DFT-r2SCAN predicts that NiCu2Al3(11-20) [P-3m1, #164] (treated as non-magnetic) has a γ_surf of 1.27 J/m².
r2SCAN+rVV10 gives Ba2MnCu2 [P3m1, #156] (remark: the magnetic order is undecided) a highest magnetic moment on any atom of 3.92 μ_B, a μ0M of 0.33 T, a Fermi-level spin polarization magnitude of 51 % and an energy of the lowest non-ferromagnetic order relative to the ferromagnetic state of 0.5 meV per magnetic atom.
DFT-r2SCAN predicts that Sc2Ta3Hg2C4 [P-3m1, #164] has a net spin moment of 0.00 μ_B/atom.
DFT-r2SCAN predicts that CdBe3Te4 [I-42m, #121] has a compression modulus of 54 GPa.
DFT-r2SCAN predicts that Hf3Zr2Pb2B8 [P-6m2] has a net spin moment of 0.00 μ_B/atom.
r2SCAN+D4 gives Nb3S2 [I4/mmm, #139] a net spin moment of 0.00 μ_B/atom.
DFT-r2SCAN predicts that Ca9In10Si12O48 [F222, #22] has a volume of 11.8 Å³/atom.
r2SCAN+rVV10 predicts that Ga2Ge2AsTe [P-3m1, #164] has a volume of 25.2 Å³/atom.
DFT-r2SCAN gives the (10-11) surface of Al2Hf5N3 [R-3m] a γ_surf of 2.00 J/m².
DFT-r2SCAN gives Ba2IrO3 [Immm, #71] an E_f of -2.12 eV/atom.
RPBE gives CaGdTl2(100) [P4/mmm, #123] (remark: on the GdTl side of (100), next to Gd and Tl) a dissociative adsorption barrier of gas-phase N2 (RPBE) of 0.26 eV.
r2SCAN+rVV10 predicts that HoErB8 [Cmmm] has an E_f of -0.68 eV/atom.